Calculated properties

tetragonal GaAl₂P₃ (space group I4̄m2), at a pressure of 1 GPa
functional: HSE06
calculated VBM–CBM gap: 2.27 eV

tetragonal BSi₂P (space group I4̄2d), at a pressure of 6 GPa
functional: HSE06
average volume per atom: 14.5 Å³/atom

trigonal CsTlTiF₆ (space group P312), lattice fixed to that of CsTlZrF₆
functional: r2SCAN
average high-frequency dielectric constant: 2.179
polarization-averaged long-wavelength refractive index: 1.476
Δn (n_e − n_o): -0.098

orthorhombic K₃NaAg₂Te₃ (space group Amm2)
functional: HSE06
average volume per atom: 30.4 Å³/atom